{"formula": "Ca10AlTi8NbSi10O50", "sg": "P-1", "xc": "r2SCAN+U", "atomic volume [Å³ per atom]": 11.5}
{"formula": "Hf2N", "sg": "P42/mnm", "xc": "r2SCAN+rVV10", "calculated density [g/cm3]": 13.48, "energy above the convex hull of competing phases [meV per atom]": 12, "cohesive energy per atom [eV atom⁻¹]": 7.46, "total density of states (TDOS) at EF [per eV per atom]": 0.40}
{"formula": "BiSc3Te2", "sg": "R-3m", "xc": "r2SCAN+rVV10", "K0 [GPa]": 68}
{"formula": "Zn3Mo2O9", "sg": "P21/m", "xc": "HSE06", "theoretical direct band gap [eV]": 4.58, "theoretical band gap with SOC [eV]": 4.49}
{"formula": "TlCu4Te3", "sg": "P4/mmm", "case": "(103) slab", "xc": "r2SCAN", "γ_surf [J m⁻²]": 0.18}
{"formula": "Pd", "case": "(111) slab", "xc": "the study of adsorption in BEEF-vdW (on RPBE's structures)", "BEEF-vdW error estimate for E_ads(H) [eV]": 0.08, "BEEF-vdW ensemble standard deviation of E_ads(H) − E_ads(S) [eV]": 0.16}
{"formula": "GdUTe6", "sg": "Amm2", "xc": "r2SCAN+rVV10", "elongation of the equilibrium morphology": 1.04, "flatness of the equilibrium crystal shape": 2.95, "area fraction of the dominant facet family in the Wulff shape [%]": 57, "area-weighted mean surface energy from the Wulff construction [J m⁻²]": 0.36, "ΔEf (5 nm particle) [eV atom⁻¹]": -0.849}
{"formula": "RbNb(PO4)2", "sg": "C2/m", "case": "element: Rb", "xc": "a learned potential, harmonic, on a structure that the potential relaxed and DFT didn't", "MLIP-predicted lowest ω_opt(Γ) (< 0 if imaginary) [cm⁻¹]": 48, "highest Γ-point phonon frequency without LO-TO splitting (machine-learning potential) [cm⁻¹]": 1310, "phonon ω_min over cell-doubling q (ML potential, < 0 if imaginary) [cm⁻¹]": -25, "MLIP minimum phonon frequency ω_min (negative if imaginary, otherwise 0) [cm⁻¹]": -25, "maximum phonon frequency (machine-learning potential) [cm⁻¹]": 1311}